{"compound": "Bi2InCrO6", "space_group": "P21/c", "system": "(10-1) surface, ending in 2 O over O, Bi2InCr, O, 2 O and O", "method": "r2SCAN+U", "direction-averaged surface stress (tensile positive) [N/m]": 0.2}
{"compound": "BiPdTe", "space_group": "P213", "system": "(110) surface, ending in half a plane of Te over BiPd2Te", "method": "r2SCAN+rVV10", "direction-averaged surface stress (tensile positive) [N/m]": 1.0}